Calculated properties

According to PBEsol, migration of the F_O–v_O pair in cubic Y₂O₃ [Ia-3, no. 206] (path: the lowest for long-range travel, charge +3) (remark: the pair may not be bound; a rival form or path lies close; not checked against measurements) has an activation volume for migration (positive when the barrier increases with pressure) of 2.8 Å^3, a minimum ∂Em/∂ε_biax over orientations, (001) plane, tensile strain positive of -116 meV/%, a rate of change of the diffusion barrier with equibiaxial tensile strain in the (001) plane, highest value over orientations of 46 meV/%, a lower limit over orientations of the slope of hopping barrier versus tensile strain, uniaxial loading along [110] of -56 meV/% and a max. dE_m/dε over orientations (uniaxial stress ∥ [110], tensile ε > 0) of 22 meV/%.
According to r²SCAN, Fe migration by the vacancy mechanism in zinc-blende InP [F-43m] (path: the lowest for long-range travel, on In's site, paired with a vacancy of In, charge -3) (remark: a rival form or path lies close; this method missed its lab check) has an activation volume for migration (positive when the barrier increases with pressure) of 0.2 Å^3, a minimum ∂Em/∂ε_biax over orientations, (001) plane, tensile strain positive of -49 meV/%, a rate of change of the diffusion barrier with equibiaxial tensile strain in the (001) plane, highest value over orientations of 78 meV/%, a lower limit over orientations of the slope of hopping barrier versus tensile strain, uniaxial loading along [110] of -32 meV/% and a max. dE_m/dε over orientations (uniaxial stress ∥ [110], tensile ε > 0) of 49 meV/%.
According to PBEsol, diffusion of interstitial Ge in ZrSiO₄ [I4₁/amd, no. 141] (path: the lowest for long-range travel along one line, charge 0) (remark: a rival form or path lies close; not checked against measurements) has an activation volume for migration (positive when the barrier increases with pressure) of 1.1 Å^3, a ∂Em/∂ε_biax in the (001) plane, tensile strain positive of -65 meV/%, a lower limit over orientations of the slope of hopping barrier versus tensile strain, uniaxial loading along [100] of -44 meV/% and a max. dE_m/dε over orientations (uniaxial stress ∥ [100], tensile ε > 0) of -17 meV/%.
According to HSE06, diffusion of interstitial Ge in rhombohedral AlLaO₃ (path: the lowest for long-range travel, charge 0) (remark: rough, as the host's stress is far from linear; depends on the cell's size; a rival form or path lies close; not checked against measurements) has an activation volume for migration (positive when the barrier increases with pressure) of 14.1 Å^3, a ∂Em/∂ε_biax in the (001) plane, tensile strain positive of -332 meV/%, a lower limit over orientations of the slope of hopping barrier versus tensile strain, uniaxial loading along [100] of -181 meV/% and a max. dE_m/dε over orientations (uniaxial stress ∥ [100], tensile ε > 0) of 49 meV/%.